Simulation summary

With r²SCAN+rVV10, we obtain for a Ti atom (bonded to 4 Cl, and to O of the surface) of intact adsorbed TiCl4 on hydroxylated m-HfO2(-111) with terminal and bridging OH coverages of 2.3 and 2.3 nm⁻² (coverage 0.76 × 10¹⁴ cm⁻²) (remark: a bond of the surface opens) a smallest bonded Ti–Cl distance of 2.26 Å, a max. Ti-Cl bond distance of 2.51 Å, a length of the Ti-O bond to the substrate of 1.75 Å and a height relative to the topmost heavy atom of the surface before adsorption of 1.0 Å. Calculations on a Ti atom (in Cl2Ti; bonded to 2 Cl, and to 4 Mo of the surface) of the adsorbed product of the step TiCl3* → TiCl2* + Cl* (earlier: TiCl4 dissociates at its bond to Cl) on bare Mo(110) (coverage 0.89 per nm²) with r²SCAN+rVV10 (remark: the product may have lower forms) yield a smallest bonded Ti–Cl distance of 2.32 Å, a max. Ti-Cl bond distance of 2.39 Å, a distance from Ti to the nearest surface Mo atom of 2.53 Å, a max. Ti-Mo bond length (adsorbate-substrate) of 3.21 Å and a height relative to the topmost heavy atom of the surface before adsorption of 2.0 Å. Calculations on a Ti atom (in Cl3Ti; bonded to 3 Cl, and to 2 O of the surface) of the adsorbed product of the step O-H* + TiCl4 → O-TiCl3* + HCl on amorphous InGaZnO4 with 6.9 OH per nm² (coverage 0.86 per nm²) with r²SCAN+rVV10 (remark: one small patch, and a learned potential made the glass; the surface is metastable, as it has a lower form; the product may have lower forms) yield a smallest bonded Ti–Cl distance of 2.23 Å, a max. Ti-Cl bond distance of 2.42 Å, a distance from Ti to the nearest surface O atom of 1.72 Å, a max. Ti-O bond length (adsorbate-substrate) of 2.03 Å and a height relative to the topmost heavy atom of the surface before adsorption of 0.4 Å. Calculations on a Ti atom (in Cl3Ti; bonded to 3 Cl, and to 4 Si and 3 Co of the surface) of reacted TiCl4 (split into Cl3Ti (on Co and Si) and Cl (on Co and Si)) on CoSi2(111) (bare, Si-Co-Si termination) (coverage 0.91 × 10¹⁴ cm⁻²) with r²SCAN+rVV10 (remark: other products may be lower) yield a smallest bonded Ti–Cl distance of 2.23 Å, a max. Ti-Cl bond distance of 2.51 Å, a distance from Ti to the nearest surface Si atom of 2.54 Å, a max. Ti-Si bond length (adsorbate-substrate) of 2.82 Å, a distance from Ti to the nearest surface Co atom of 2.73 Å and a max. Ti-Co bond length (adsorbate-substrate) of 3.07 Å.